CoPt3Ni2 (C2/m), (100) surface, 6.5 Å film; PBEsol+SOC; workfunction: 5.34 eV
SrCuCrAs₂(100) slab (#119), d_slab = 6.0 Å; HSE06; workfunction: 3.68 eV
SrPtZn (P-6m2), (11-20) surface, 10.8 Å film; HSE12s+SOC; workfunction: 3.07 eV
Ag₂GaAl₆(100) slab (#12), d_slab = 16.9 Å; PBEsol; workfunction: 4.10 eV